Computed values

Cu(111) (clean surface), HfI4 adsorbed, 0.88 nm² cell by r2SCAN+rVV10 => shortest distance from the molecule's Hf to the surface's Cu 2.39 Å, shortest distance from the molecule's I to the surface's Cu 2.74 Å, elongation of the molecule's most stretched Hf-I bond on adsorption 10 %, net Bader charge of the adsorbed molecule -0.05 e